clean RuAl(110) surface, surface Al atom (bonded to 6 Ru and 2 Al, and to O of the adsorbate; 0.1 Å above the adsorbate-free surface's top heavy atom) beside intact adsorbed Ti(OMe)4, θ = 1.00 nm⁻² by PBEsol ΔSCF on r²SCAN+rVV10 geometries (remark: its lab check passed, but had no case like this; its calibration, in a metal, may not carry over) -> Al 2p3/2 core-level binding energy relative to E_F (calibrated against one experimental peak) 72.28 eV
glassy Ga2O3, Ga atom (neighbours O at 1.81, 1.84, 1.85 and 1.91 Å; nearest metal Ga at 3.12 Å; 2.4 Å from the defect) at interstitial H (charge +1; as a hydroxyl; nearest metals Ga at 2.3 Å, Ga at 2.4 Å, Ga at 2.4 Å, Ga at 2.8 Å and Ga at 3.0 Å) by r²SCAN ΔSCF (remark: not checked against measurements; a learned potential made the glass; without the cell's charged background, about 0.2 eV higher per unit of positive charge) -> ΔBE(Ga 2p) relative to the Ga mean in the defect-free film 0.55 eV
fcc Ir(100) with 7.6 N atoms per nm², deposited at random and annealed, mean of 2 samples, 118 Å² surface cell by r²SCAN + Boltzmann transport (remark: this method missed its lab check) -> diffusivity of surface scattering, 1 - p (0 if perfectly specular) 0.867, Δρ·d per surface, thick-film limit 6.43 μΩ cm nm
amorphous indium gallium oxide with an atomic In:Ga ratio of 1:1, O atom (bonded to 3 Ga; 2.46 Å from the defect) at an O vacancy holding one H (charge +1; as H on metal; the missing O was bonded to 2 In and 2 Ga; nearest metals In at 2.2 Å, Ga at 2.4 Å, Ga at 2.4 Å, In at 2.8 Å and Ga at 3.4 Å) by HSE06 on r²SCAN geometries (remark: such values missed their lab check; a learned potential made the glass) -> ¹⁷O C_Q 6.80 MHz
gas-phase dissociative ionization e⁻ + WOF4(OMe2) → WOF3(OMe2)⁺ + F + 2 e⁻ by ωB97M-V//ωB97X-D3(BJ) (remark: not checked against measurements) -> thermochemical threshold at 0 K 12.52 eV
reaction TiH3(SH)(g) + e⁻ → TiH3(g) + SH⁺(g) + 2e⁻ by ωB97M-V//ωB97X-D3(BJ) (remark: not checked against measurements) -> thermochemical threshold at 0 K 13.49 eV
gas-phase reaction Hf(CH3)2Cp2 + Si(OH)2(OSiH3)2 → Hf(OSi(OH)(OSiH3)2)(CH3)Cp2 + CH4, second reactant: a molecular model of a geminal silanol; surface modeled: silica by transition-state theory with Eckart tunneling on PW6B95-D3(BJ)//ωB97X-D3(BJ) (remark: not checked against measurements) -> common logarithm of the high-pressure limiting rate coefficient in cm³ molecule⁻¹ s⁻¹ at 100 °C -17.6, common logarithm of the high-pressure limiting rate coefficient in cm³ molecule⁻¹ s⁻¹ at 200 °C -17.8, common logarithm of the high-pressure limiting rate coefficient in cm³ molecule⁻¹ s⁻¹ at 300 °C -17.9, common logarithm of the high-pressure limiting rate coefficient in cm³ molecule⁻¹ s⁻¹ at 400 °C -17.9
SiO2 on Si(001) under 1.5% biaxial tension, O atom (bonded to 2 Si at 1.61 to 1.62 Å with an angle of 156°; 3.7 Å from the defect's centre; 2.1 Å into the amorphous SiO2 from the interface) at a Si dangling bond (backed by three Si) (charge 0; spin moment 1 μB; 0.9 Å into the Si from the interface) in a stack by HSE06 ΔSCF (remark: atoms' shifts narrowly missed their lab check; one small model of the interface; the mean of any spin-split line) -> E_B(O 1s, with defect) − E_B(O 1s, same atom without defect) 0.03 eV
Rh on Ti's site in amorphous TiB2, mean over sites by PBEsol on r²SCAN geometries (remark: not checked against measurements; a learned potential made the glass) -> E_f of the substitutional defect relative to bulk Rh and bulk Ti 1.15 eV
amorphous Si3N4 with one added Sc atom, E_F at midgap by DD-PBE0 on r²SCAN geometries (remark: not checked against measurements; a learned potential made the glass; the guest binds to a flaw of the glass in some cells) -> equilibrium charge state 1 e
In-Ga-Zn oxide (amorphous, 4:2:3 metal atomic ratio), O atom (bonded to 2 In and 2 Zn; 2.79 Å from the defect) at an O vacancy (charge 0; the missing O was bonded to 2 In and 2 Zn; nearest metals In at 1.7 Å, In at 2.2 Å, Zn at 2.2 Å, Zn at 2.6 Å and In at 3.4 Å) by LAK on r²SCAN geometries (remark: such values missed their lab check; a learned potential made the glass) -> ¹⁷O C_Q 2.91 MHz
regular O atom near the interface of HfO2/SiO2 on Si(001), 1.3 Å into the amorphous SiO2 from interface 1, the upper (001) face of Si against SiO2, total charge +1, reaction: H in a bond of the channel → H on the interface's O by HISS + transition-state theory with a kT/h prefactor (remark: one path at one site in one model; the reactants have a lower arrangement; not checked against measurements) -> log₁₀ of the forward reaction rate (s⁻¹) including zero-point energy at 125 °C -10.1, log₁₀ of the forward reaction rate (s⁻¹) including zero-point energy at 400 °C -0.5
SiH2 adsorbed on bare Co(0001), coverage 1.19 per nm², intact by vdW-DF2 -> min. d(Si–Co), adsorbate Si to surface Co 2.29 Å
periclase (MgO), Hf_Mg center, charge state +2 by HSE06 (partly with r²SCAN force constants) + T-matrix (remark: not checked against measurements; the defect's scattering is probably a little low; a weak resonance can come from the cell's size) -> resonance frequency for phonon scattering 3.7 THz
an isolated pair of neutral Ar and W atoms, lowest electronic state found, classical scattering by the repulsive part of the potential, by centre-of-mass energy by scalar-relativistic MP2 (remark: not checked against measurements) -> σ_m at 100 eV 4.25 Å², σ_m at 300 eV 2.61 Å², σ_m at 1000 eV 1.40 Å², σ_m at 3000 eV 0.725 Å²
gaseous As(SH)2, name: bis(sulfanyl)arsenic by ωB97M-V//ωB97X-D3(BJ) (remark: not checked against measurements) -> first vertical ionization energy 7.56 eV, adiabatic ionisation energy 7.41 eV, EA_vert 1.01 eV, adiabatic electron affinity 1.75 eV, vertical detachment energy of the anion 2.02 eV
gas-phase reaction Al(C2H5)2F → AlH(C2H5)F + C2H4 by r²SCAN+rVV10//PBE0-D3(BJ) (remark: the same calculation in ωB97M-V missed its lab check) -> reaction enthalpy at 298 K 131.6 kJ mol⁻¹
bare NiSi(010), in the setting Pnma, whose b is the shortest axis, C atom (in C3H5O; bonded to O and C, and to Si and Ni of the surface) of reacted EtCOOH (split into C3H5O (on Ni and Si) and OH (on Si)), coverage 0.89 per nm² by r²SCAN+rVV10 (remark: the thin slab distorts; the surface is metastable, as it has a lower form; other products may be lower) -> C–O bond length 1.39 Å, d_C-C 1.50 Å, carbon–silicon bond distance to the surface 1.86 Å, carbon–nickel bond distance to the surface 2.15 Å, height z (z = 0 at the top heavy atom of the adsorbate-free surface) 1.4 Å
HfSiO4 in I41/amd, P on Si's site, net spin 1 μB at charge 0 and 0 μB at charge -1 by r²SCAN (remark: one charge is never the lowest (negative U); it has rearranged away from the named sites; one vibration describes it poorly; such values missed their lab check) -> Huang–Rhys factor on the q = 0 potential energy surface, starting from the q = -1 structure 44, effective vibrational energy ħΩ of the charge 0 state along the 0/-1 configuration coordinate 64 meV, Huang–Rhys factor on the q = -1 potential energy surface, starting from the q = 0 structure 39, effective vibrational energy ħΩ of the charge -1 state along the 0/-1 configuration coordinate 49 meV, 0 K emission peak width (FWHM) for capture of a VBM hole by the -1 charge state 0.52 eV
the reaction HCHO* → CH2* + O* on Ru(0001) by harmonic transition-state theory on RPBE//rev-vdW-DF2 -> log10 of the forward rate constant in s⁻¹ at 200 °C 4.9, log10 of the forward rate constant in s⁻¹ at 300 °C 6.4, log10 of the forward rate constant in s⁻¹ at 400 °C 7.5, log10 of the reverse rate coefficient in s⁻¹ per surface site at 300 °C, for unit coverages of the reacting species -3.4, log10 of the reactive sticking coefficient at 300 °C -6.2
an isolated pair of neutral N and Zr atoms, lowest electronic state found, spin-unrestricted by scalar-relativistic r²SCAN -> N↑ − N↓ at 0.45 Å separation 3, N↑ − N↓ at 0.5 Å separation 3, N↑ − N↓ at 0.6 Å separation 3, N↑ − N↓ at 0.7 Å separation 3, N↑ − N↓ at 0.8 Å separation 3, N↑ − N↓ at 0.9 Å separation 1
separation of the isolated, weakly bound cluster anion CH2FCH2F⁻ into CH2FCHF and H⁻, parent molecule: 1,2-difluoroethane by ωB97M-V//ωB97X-D3(BJ) (remark: not checked against measurements; the ion is at best metastable; a dipole-bound anion wouldn't show in this basis) -> dissociation energy D_0 2.68 eV
amorphous WO3 with 4.1 OH/nm² (model of the native oxide on W), reaction O-H* + MoCl5 → O-MoCl4* + HCl, 10 Pa gas pressure, 1.46 nm² cell by transition-state theory on rev-vdW-DF2//r²SCAN+rVV10 (remark: not checked against measurements; one patch of a glass that a learned potential made) -> Arrhenius desorption energy E_des of the gaseous product, T = 250 °C 0.26 eV, lg(k_des/s⁻¹) for gaseous product desorption, T = 250 °C 12.4
hydroxylated α-Al2O3(0001), with 15.3 bridging OH per nm², surface O atom (bonded to 2 Al, and to Hf of the adsorbate; accepting an H bond from O; level with the adsorbate-free surface's top heavy atom) beside the adsorbed product of the step O-H* + HfI4 → O-HfI3* + HI, coverage 0.73 per nm² by HSE06 ΔSCF on r²SCAN+rVV10 geometries (remark: its lab check passed, but had no case like this; the product may have lower forms) -> oxygen 1s ionisation energy referred to the adsorbate-free surface's vacuum level after calibration against a single measured line 534.07 eV, binding energy offset of the oxygen 1s photoemission peak from the substrate's own peak -0.08 eV
a 5-atom Ni cluster on Mo(110), lowest form found, unreacted with the surface by r²SCAN+rVV10 (remark: this method missed its lab check) -> energy gain per atom on clustering of isolated adatoms (positive if clustering is favorable) 0.27 eV, E_(N−1) + E_1 − E_N (adsorbed clusters and isolated adatom) 0.35 eV, energy per atom above the bulk-metal reference 0.10 eV, binding energy per atom relative to free atoms (positive = bound) 4.75 eV, E_frag (3 + 2 atoms, fragments adsorbed) 0.42 eV
O vacancy with 2 added H atoms near the amorphous HfO2/amorphous InGaZn4O7 interface, depth in a-HfO2 = 0.2 Å, relative to interface 1 by r²SCAN (remark: one site in one model; the passivant doesn't stay bonded at the defect; the defect moves or rebonds away from this site; this method missed its lab check) -> d(O-H), q = +4 0.978 Å, harmonic O-H stretch wavenumber, charge state +4 3523 1/cm, anharmonic oxygen-hydrogen stretching wavenumber, charge +4 3306 1/cm, harmonic vibrational frequency of the O-D stretch, charge +4 2565 1/cm, anharmonic ν(O-D), q = +4 2450 1/cm
O vacancy near the interface of amorphous HfO2 on single-layer MoS2, 3-coordinated site (all Hf) in amorphous HfO2, 4.2 Å away from interface 1 by HSE06+D3(BJ) (remark: one site in one model; shallow levels aren't counted; a lower structure may be missing) -> stable net charge for a Fermi energy anywhere between the band edges of the MoS2 monolayer 2 e
In-Ga-Zn oxide (amorphous, 10:1:1 metal atomic ratio), O atom (bonded to 3 In; to 4 In without the defect; 2.19 Å from the defect) at an O vacancy (charge 0; the missing O was bonded to 3 In; nearest metals In at 1.3 Å, In at 1.9 Å, In at 2.5 Å, In at 3.6 Å and In at 3.6 Å) by LAK on r²SCAN geometries (remark: such values missed their lab check; a learned potential made the glass; includes a lasting rearrangement of the glass) -> ¹⁷O C_Q 5.11 MHz
amorphous SiO2 with 4.1 OH per nm², reaction O-H* + MoOCl4 → O-MoOCl3* + HCl at a full inhibitor layer of bis(dimethylamino)dimethylsilane (bound by SiMe2(NMe2)2 + H* → SiC4H12N* + C2H7N; 2.1 per nm²), 1.45 nm² cell, gas at 10 Pa by transition-state theory on optB88-vdW//r²SCAN+rVV10 (remark: not checked against measurements; one patch of a glass that a learned potential made; the adsorbed precursor is ionized, so this holds only at about one per cell; the slab has a lower form; with estimated vibrations) -> log10 of the site-normalized net reaction rate in s⁻¹ at 250 °C, with competing channels neglected -3.8, log10 of the site-normalized net reaction rate in s⁻¹ at 400 °C, with competing channels neglected -3.2, log10 of the site-normalized net reaction rate in s⁻¹ at 550 °C, with competing channels neglected -2.7
amorphous indium zinc oxide with an atomic In:Zn ratio of 1:1, O atom (bonded to 1 In and 2 Zn; 2.26 Å from the defect) at interstitial H (charge -1; as a hydroxyl; nearest metals In at 2.6 Å, In at 2.7 Å, In at 2.7 Å, Zn at 2.9 Å and Zn at 3.1 Å) by HSE06 on r²SCAN geometries (remark: such values missed their lab check; a learned potential made the glass; metals trap two of the electrons, and in HSE06 such forms are almost never as stable as charge +1; includes a lasting rearrangement of the glass) -> ¹⁷O C_Q -3.40 MHz
Ta in place of one Si atom 4.6 Å below the Si-terminated NiSi2(111) surface by rev-vdW-DF2 -> height of the tantalum atom over the uppermost atoms of the pristine surface -4.55 Å, Ta displacement from the ideal lattice site 0.06 Å, minimum Ta–Ni interatomic distance 2.45 Å, minimum Ta–Si interatomic distance 2.72 Å, Ta Bader charge 1.14 e, largest host-lattice atomic displacement u_max 0.23 Å
scission of AlH3Br* into AlH3* and Br* on γ-TiAl(110) terminated by Al by harmonic transition-state theory on optB88-vdW//rev-vdW-DF2 (remark: the same calculation in rev-vdW-DF2 missed its lab check on barriers) -> log10 of the reverse rate coefficient in s⁻¹ per surface site at 300 °C, for unit coverages of the reacting species 12.1